DFT results

Al3Zn (Pm-3m), cadmium at the aluminum position, site fraction 1/24 by DFT (PBE) → density of states within about 0.4 eV of the Fermi energy 0.389 states/eV per atom
YInAlGaO6 (R3), magnesium at the indium position, site fraction 1/4 by DFT (PBEsol) → total spin magnetic moment of the cell 0.998 Bohr magnetons, largest single-site spin moment (m_max) 0.061 Bohr magnetons
rock-salt RbH (Fm-3m), (110) face, 12.6 Å thick film by revPBE+D3(BJ) → ionization energy 2.73 eV
MgZnSnO4 (Imma) by PW91 → energy of mixing ΔE_mix (reference states: Zn2SnO4 and Mg2SnO4, both in space group Fd-3m) -1.675 meV per atom
α-Sn (Fd-3m), (110) face, hydrogen-terminated film, 11.8 Å thick by AM05 → E_vac − E_CBM 4.13 eV
Mg3ICl5 (P31m) by rev-vdW-DF2 → arithmetic mean of the Voigt and Reuss shear moduli 10.52 GPa, VRH Young's modulus 26.66 GPa, max. Γ phonon freq. (computed cell) 330.1 cm^-1, energy of mixing ΔE_mix (reference states: MgI2 and MgCl2, both in space group P-3m1) 22.16 meV per atom, ν (Hill average) 0.267
ordered Hf0.25Zr0.25Ti0.5S2 (P3m1), neutral hydrogen at an interstitial site, 36-atom supercell by PBE+D3(BJ) (remark: doubtful: the moment doesn't fit the electron count, so bands are partly filled on this k-mesh) → theoretical highest occupied to lowest unoccupied eigenvalue gap 0.000 eV
ZrSnS2Se2 (Pm), neutral selenium vacancy (next to 2 Sn and 1 Zr), 24-atom supercell by DFT-LDA → density of states within about 0.4 eV of the Fermi energy 0.182 states/eV per atom
ordered WS1.5Se0.5 (Pm), sheet, 1L by vdW-DF-cx (remark: doubtful: it includes the strain energy of another functional's geometry) → ΔHf -0.82 eV per atom
zinc-blende HgSe, (110) face, 17.4 Å thick film by HSE06 hybrid DFT → theoretical band gap Eg 0.73 eV; vs experiment: bulk HgSe (F-43m): band gap 0.0 eV (zero-gap material)
Li2CdSnGe2 (R3m) by PET-OMAD-S (machine-learned potential) → mean atomic volume 20.8 Å3/atom
TiBr2Cl2 (P2) by PBE+D3(BJ) → mean atomic volume 27.2 Å3/atom
ordered Ge1.5Si1.5N4 (P-6) by HSEsol → theoretical largest energy gap near the Fermi level 4.508 eV, theoretical highest occupied to lowest unoccupied eigenvalue gap 4.508 eV
ZrTiSi2 (Pmc21), (010) surface, 15.3 Å film by DFT-LDA → γ_surf 2.64 J m-2
HfZrCoNi3Si4 (P2) by SevenNet-l3i5 (machine-learned potential) → polycrystalline transverse sound velocity 2.731 km s⁻¹, θD from the mean sound velocity 383.3 K
TiZrPTe2, neutral Te vacancy (next to 3 Ti) in a sheet, 35-atom cell by DFT (PBE) → density of states within about 0.4 eV of the Fermi energy 0.477 states/eV per atom